[HSE06] an O vacancy near the interface of amorphous Al2O3 on amorphous SiO2, 1.4 Å into the amorphous SiO2 from interface 2, at a site bonded to 1 Al + 1 Si (remark: one site in one model; not converged with the cell's size; this method missed its lab check): thermodynamic charge-state transition energy (+2/0) measured from the valence band top of amorphous Al₂O₃ = 3.05 eV, trap level (+2/0) below EC of a-Al₂O₃ = 2.39 eV, thermodynamic charge-state transition energy (+2/0) measured from the valence band top of amorphous SiO₂ = 3.53 eV, trap level (+2/0) below EC of a-SiO₂ = 3.94 eV